## tetragonal Rb2SeI4 in I4/mmm
PBEsol results
elastic stiffness constant C13: 4.92 GPa
elastic stiffness constant C33: 13.85 GPa
elastic stiffness constant C44: 4.98 GPa
Poisson's ratio (Hill): 0.254
longitudinal sound speed in the polycrystalline material: 1.980 km/s
S-wave velocity of the polycrystalline material: 1.138 km/s

## InAl5P4As2 in P3m1
PBEsol results
elastic stiffness constant C13: 42.49 GPa
elastic stiffness constant C33: 151.4 GPa
elastic stiffness constant C44: 35.02 GPa
Poisson's ratio (Hill): 0.279
theoretical Vickers hardness (H_v, empirical model): 6.097 GPa
longitudinal sound speed in the polycrystalline material: 6.325 km/s

## Ba4PBiO in I4mm
vdW-DF-cx results
elastic stiffness constant C13: 23.78 GPa
elastic stiffness constant C33: 67.36 GPa
elastic stiffness constant C44: 15.51 GPa
Poisson's ratio (Hill): 0.297
longitudinal sound speed in the polycrystalline material: 3.391 km/s
S-wave velocity of the polycrystalline material: 1.823 km/s

## tetragonal CdKRbO2 in I4mm
PBEsol results
elastic stiffness constant C13: 23.64 GPa
elastic stiffness constant C33: 83.24 GPa
elastic stiffness constant C44: 8.85 GPa
Poisson's ratio (Hill): 0.311
longitudinal sound speed in the polycrystalline material: 3.445 km/s
S-wave velocity of the polycrystalline material: 1.803 km/s

## trigonal KRb2At3 in P-3m1
LDA results
elastic stiffness constant C13: 11.71 GPa
elastic stiffness constant C33: 17.71 GPa
elastic stiffness constant C44: 11.87 GPa
Poisson's ratio (Hill): 0.300
longitudinal sound speed in the polycrystalline material: 2.103 km/s
S-wave velocity of the polycrystalline material: 1.124 km/s

## hexagonal VNbZrN3 in P6322
PBEsol results
elastic stiffness constant C13: 172.3 GPa
elastic stiffness constant C33: 666.3 GPa
elastic stiffness constant C44: 195.2 GPa
maximum atom-resolved spin moment: 0.180 μB
Poisson's ratio (Hill): 0.262
longitudinal sound speed in the polycrystalline material: 8.323 km/s

## tetragonal GaZn2Nb in P4/mmm
PBEsol results
elastic stiffness constant C13: 87.56 GPa
elastic stiffness constant C33: 238.5 GPa
elastic stiffness constant C44: 96.58 GPa
Drude plasma energy ħω_p averaged over directions: 5.003 eV
Drude plasma frequency for light polarized in the basal plane: 5.083 eV
ħω_p,c: 4.839 eV

## rhombohedral AlInO3 in R-3
PBEsol results
elastic stiffness constant C13: 117.0 GPa
elastic stiffness constant C33: 317.4 GPa
elastic stiffness constant C44: 81.79 GPa
Poisson's ratio (Hill): 0.301
longitudinal sound speed in the polycrystalline material: 7.323 km/s
S-wave velocity of the polycrystalline material: 3.908 km/s